Simulation summary

When the point defect V$_\text{N}^{×}$ (next to 2 Ge and 1 Sn) in ordered Sn$_{1.5}$Ge$_{1.5}$N$_4$ in R3 (28-atom host supercell) is calculated with PBE, the mean radial displacement of the defect's first coordination shell (positive outward) is -0.064 angstrom and the maximum host-atom displacement is 0.345 angstrom.

We ran PBEsol on a neutral B vacancy (site 1 of 2) in FeCoB2 in Pmn21 (32-atom cell) and found that its mean radial displacement of the defect's first coordination shell (positive outward) is -0.021 angstrom and its maximum host-atom displacement is 0.062 angstrom.